Computed values

Crystal  Space group  Case  Method  Remark  Result
cobaltous oxide  P6₃mc, hexagonal  -  PBEsol  not the ground state  magnetization M 0.57 Bohr magnetons per atom
ordered Sc₀.₃₇₅In₀.₃₇₅Ga₀.₂₅N  Cm, monoclinic  In_Ga× (5-fold site), 48-atom cell  LDA  -  calculated largest eigenvalue gap in the neighborhood of the Fermi level 1.159 eV; calculated HOMO-LUMO gap 1.159 eV
GaNTi₂ MAX phase  -  Co_Ga, 1 in 8  r2SCAN  -  electronic density of states near the Fermi level (within about 0.4 eV) 0.432 states/eV per atom
titanium molybdenum tantalum sulfide TiMo₂TaS₈  P-6m2, hexagonal  Fe_Mo, 1 in 6  HSE06  -  spin polarization P close to the Fermi level -32.01 %; largest on-site spin moment 2.575 Bohr magnetons